formula	space group	system	method	remark	result
rhombohedral LiNO3	R-3c	[11-20] axis strained uniaxially by +1%	PET-MAD-S 1.6 (machine-learned potential)	-	energy relative to the unstrained cell 0.297 meV/atom; uniaxial stress, positive in tension 0.950 GPa
tetragonal Hf2Ge	I4/mcm	biaxially strained by +1.5% in the (100) plane	r²SCAN	doubtful	energy relative to the unstrained cell 7.838 meV/atom
cubic CsO4Cl	-	biaxially strained by +3.6% in the (111) plane	RPBE	-	energy relative to the unstrained cell 1.806 meV/atom; mean in-plane stress, positive in tension 0.344 GPa
monoclinic MgZnO2	Cm	[010] axis strained uniaxially by -1.2%	rigid-ion Morse (force field)	-	energy relative to the unstrained cell 0.492 meV/atom; uniaxial stress, positive in tension -1.137 GPa
monoclinic Cd2SSe	Cm	biaxially strained by -0.5% in the (100) plane	MACE-MPA-0+D3(BJ) (machine-learned potential)	-	energy relative to the unstrained cell 0.221 meV/atom; mean in-plane stress, positive in tension -0.259 GPa
rutile TiO2	P42/mnm	+2% uniaxial strain along [001], other dimensions held	GFN1-xTB (tight binding)	-	energy relative to the unstrained cell 3.449 meV/atom; uniaxial stress, positive in tension 5.792 GPa
lonsdaleite Ge	-	[11-20] axis strained uniaxially by +1.6%	AM05	-	energy relative to the unstrained cell 2.055 meV/atom; uniaxial stress, positive in tension 1.746 GPa
chalcopyrite NaPN2	I-42d	-0.8% biaxial strain in the (001) plane	PBE	-	energy relative to the unstrained cell 0.892 meV/atom; mean in-plane stress, positive in tension -1.612 GPa
trigonal TiTaAl2	P3m1	biaxially strained by +2.4% in the (0001) plane, cell otherwise fixed	PBE	-	energy relative to the unstrained cell 16.09 meV/atom; mean in-plane stress, positive in tension 6.204 GPa
tetragonal Ag2CuAl9	P4/mmm	biaxially strained by +1.6% in the (001) plane	PET-OMat-S (machine-learned potential)	-	energy relative to the unstrained cell 2.269 meV/atom; mean in-plane stress, positive in tension 1.391 GPa
hexagonal CdS	-	biaxially strained by -1.5% in the (0001) plane	PET-OMat-S (machine-learned potential)	-	energy relative to the unstrained cell 3.315 meV/atom; mean in-plane stress, positive in tension -1.365 GPa
C-type La2O3	-	biaxially strained by +2.4% in the (111) plane	r²SCAN	-	energy relative to the unstrained cell 12.02 meV/atom; mean in-plane stress, positive in tension 4.227 GPa
tetragonal SrCaTi2O6	P4mm	biaxially strained by +2.4% in the (001) plane	PBEsol	-	energy relative to the unstrained cell 13.21 meV/atom; mean in-plane stress, positive in tension 7.632 GPa
4H-SiC	P63mc	-1.6% biaxial strain in the (11-20) plane	PET-OMAD-S (machine-learned potential)	-	energy relative to the unstrained cell 8.945 meV/atom; mean in-plane stress, positive in tension -8.788 GPa
rhombohedral ZrSnGeSi3N8	R3m	[0001] axis strained uniaxially by +1.2%	PET-OMAD-S (machine-learned potential)	-	energy relative to the unstrained cell 1.777 meV/atom; uniaxial stress, positive in tension 4.426 GPa
Ge3Si3N8	R-3m	+1% biaxial strain in the (0001) plane	SevenNet-0 (machine-learned potential)	-	energy relative to the unstrained cell 3.737 meV/atom; mean in-plane stress, positive in tension 6.128 GPa
rhombohedral Mg2CdZn5O8	R3m	biaxially strained by -0.75% in the (0001) plane	PBE	-	energy relative to the unstrained cell 1.309 meV/atom; mean in-plane stress, positive in tension -1.629 GPa
rhombohedral NiZnSe2	R-3m	biaxially strained by -2.4% in the (0001) plane	PET-OMat-S (machine-learned potential)	-	energy relative to the unstrained cell 7.556 meV/atom; mean in-plane stress, positive in tension -3.012 GPa
Mg2VO4	Fd-3m	+3.6% shear strain between [001] and [110]	MACE-MPA-0 (machine-learned potential)	-	energy relative to the unstrained cell 3.836 meV/atom; shear stress 3.145 GPa
stannite Cu2ZnSnSe4	-	biaxially strained by +1.5% in the (100) plane	PBEsol	-	energy relative to the unstrained cell 2.048 meV/atom; mean in-plane stress, positive in tension 1.003 GPa
InGaAsSb	R3m	+1.5% biaxial strain in the (0001) plane, other dimensions held	PET-OMat-S (machine-learned potential)	-	energy relative to the unstrained cell 4.727 meV/atom; mean in-plane stress, positive in tension 1.628 GPa
BiGe2SbS5	-	nanosheet, biaxial in-plane strain ε = +0.75%	PBEsol	-	energy relative to the unstrained cell 0.839 meV/atom; mean in-plane stress, positive in tension 1.308 N/m
tetragonal Nb8Ni2SnSi	P422	biaxially strained by +2.25% in the (110) plane, cell otherwise fixed	PET-MAD-S 1.6 (machine-learned potential)	-	energy relative to the unstrained cell 19.84 meV/atom; mean in-plane stress, positive in tension 7.968 GPa
tetragonal CsRbFCl	P4mm	[110] axis strained uniaxially by +1.5%	PBE	-	energy relative to the unstrained cell 0.545 meV/atom; uniaxial stress, positive in tension 0.381 GPa